Computed values

crystal, space group, system, functional, remark, result
Mo4Se7Te, P3m1, "neutral Te-on-Se antisite (site 1 of 7), 36-atom cell", PBE+D3(BJ), -, average displacement of first-nearest-neighbor atoms away from the defect site 0.066 Å; maximum host-atom displacement 0.075 Å
arsenic trioxide, #43, "nanosheet, 2 ML", PBE+D2, -, EA 2.37 eV
Sn₂Ge₆TeSSe₆, #8, -, GGA-PBE, doubtful: it includes the strain energy of another functional's geometry, E_form -0.27 eV atom⁻¹
Cd₆Te₅S, #157, -, GGA-PBEsol, doubtful, static k value 11.8